Computed values

| crystal | symmetry | system | method | remark | result | expt. |
|---|---|---|---|---|---|---|
| GeScInTe4 | R3m | - | rev-vdW-DF2 | - | formation energy -0.52 eV per atom | - |
| Cd2SSe | P3m1 | +1% isotropic strain within the (0001) plane | optB88-vdW | doubtful: the differences between the cells may be largely numerical noise or rounding | hole mass (harmonic mean over directions) 0.224 m_e | - |
| lithium chloride LiCl | Pm-3m | - | rev-vdW-DF2 | - | formation energy -1.72 eV per atom | LiCl (Fm-3m): formation enthalpy -405 kJ/mol (298 K) |
| InB3N2As2 | R3m | at 8 GPa | PBE | - | theoretical band gap 0.00 eV | - |